Calculated properties

We ran ωB97M-V without VV10//ωB97X-D3(BJ) on gaseous Cu(acac)(thf) (name: (acetylacetonato)(tetrahydrofuran)copper) (remark: not checked against measurements) and found that its static isotropic electronic polarizability α$_{iso}$ is 21.7 Å³.
We ran ωB97M-V without VV10//ωB97X-D3(BJ) on gaseous BMe3(SMe2) (name: (dimethyl sulfide)trimethylboron) (remark: not checked against measurements) and found that its static isotropic electronic polarizability α$_{iso}$ is 15.4 Å³.
When gaseous Ti(NHtBu)(OMe)3 (name: (tert-butylamido)trimethoxotitanium) is calculated with ωB97M-V without VV10//ωB97X-D3(BJ) (remark: not checked against measurements), the static isotropic electronic polarizability α$_{iso}$ is 22.5 Å³.
We ran ωB97M-V without VV10//ωB97X-D3(BJ) on gaseous LaCl3(py) (name: trichloro(pyridine)lanthanum) (remark: not checked against measurements) and found that its static isotropic electronic polarizability α$_{iso}$ is 22.4 Å³.
When gaseous PH(NEtMe)2 (name: bis(ethylmethylamino)phosphine) is calculated with ωB97M-V without VV10//ωB97X-D3(BJ) (remark: not checked against measurements), the static isotropic electronic polarizability α$_{iso}$ is 17.8 Å³.
We ran ωB97M-V without VV10//ωB97X-D3(BJ) on gaseous VCl3(OSiMe3) (name: trichloro(trimethylsiloxo)vanadium) (remark: not checked against measurements) and found that its static isotropic electronic polarizability α$_{iso}$ is 21.6 Å³.
When gaseous YCl2(NiPr2) (name: dichloro(diisopropylamido)yttrium) is calculated with ωB97M-V without VV10//ωB97X-D3(BJ) (remark: not checked against measurements), the static isotropic electronic polarizability α$_{iso}$ is 22.0 Å³.
When gaseous YCl3(py) (name: trichloro(pyridine)yttrium) is calculated with ωB97M-V without VV10//ωB97X-D3(BJ) (remark: not checked against measurements), the static isotropic electronic polarizability α$_{iso}$ is 21.1 Å³.
We ran ωB97M-V without VV10//ωB97X-D3(BJ) on gaseous CrCp(CO)(NO) (name: carbonyl(cyclopentadienyl)(nitrosyl)chromium) (remark: not checked against measurements; spin-contaminated) and found that its static isotropic electronic polarizability α$_{iso}$ is 17.4 Å³.
We ran ωB97M-V without VV10//ωB97X-D3(BJ) on gaseous Hf(iPr)(NMe2)3 (name: tris(dimethylamido)(isopropyl)hafnium) (remark: not checked against measurements) and found that its static isotropic electronic polarizability α$_{iso}$ is 27.7 Å³.